Q: What does MACE-MPA-0 (machine-learned potential) give for Pu2O3 in P-3m1 (+2.4% uniaxial strain along [11-20])?
A: The strain energy Es is 2.144 meV atom⁻¹ and the uniaxial stress (tension positive) is 1.963 GPa.